* CaSc<sub>2</sub>S<sub>4</sub> (space group Pnma): r2SCAN+rVV10 maximum directional lattice thermal conductivity at room temperature from the Boltzmann transport equation with r2SCAN 6.16 W/mK